Computed values

amorphous Al2O3 with 7.2 OH per nm², band of the Al-O stretch of O bonded to two Al and Hf (one mode per cell) at the reacting site after the step O-H* + HfCl4 → O-HfCl3* + HCl, 1.1 nm² cell / DFT-PBEsol (remark: not checked against measurements; one small patch, and a learned potential made the glass; other bonds also changed, which the equation doesn't show; the product may have lower forms) / integrated IR absorption intensity per cell, polarised along the surface normal: 110 km/mol
OH/H-terminated Si(100)-(2×1) (one of each per dimer, all OH on the same side of the dimer row), band of the symmetric C-H stretch of CH2 bonded to C and N (the higher in wavenumber of 2 such; one mode per cell) at the reacting site after the step O-H* + Hf(NEtMe)4 → O-Hf(NEtMe)3* + HNEtMe, 1.2 nm² per periodic cell / r²SCAN+rVV10 (remark: not checked against measurements; the product may have lower forms) / integrated IR absorption intensity per cell, polarised along the surface normal: 7.9 km/mol
amorphous SiO2 with 4.1 OH per nm², band of the C-H stretch of CH bonded to two C and Hf (5 modes per cell) at the reacting site after the step O-H* + (O)2Hf(C5H5)(NMe2)* → (O)3Hf(C5H5)* + HNMe2 (earlier: HfCp(NMe2)3 binds at O-H and loses NMe2 as HNMe2, then the grafted group loses NMe2 as HNMe2 to another O-H), 1.5 nm² cell / DFT-PBEsol (remark: not checked against measurements; one small patch, and a learned potential made the glass; the product may have lower forms; rough, from few k-points) / integrated IR absorption intensity per cell, summed over both in-plane polarisations: 8.0 km/mol
β-phase Si3N4 (0001) surface with areal densities of 6.0 NH2/nm² and 6.0 NH/nm², band of the symmetric N-H stretch of weakly hydrogen-bonded NH2 bonded to Si (one mode per cell) at the reacting site after the step N-H* + Si(nPr)(OMe)3 → N-Si(nPr)(OMe)2* + MeOH, 1.5 nm² per periodic cell / r²SCAN+rVV10 (remark: not checked against measurements; the product may have lower forms) / integrated IR absorption intensity per cell, polarised along the surface normal: 4.7 km/mol